At the DFT (LDA) level, SrSnF6 (space group R-3m) shows a hole mass (harmonic mean over directions) of 2.675 m_e.
According to AM05, the W-Mo-Al-Co compound W2MoAl7Co (space group Cm) has a computed band gap of 0.00 eV.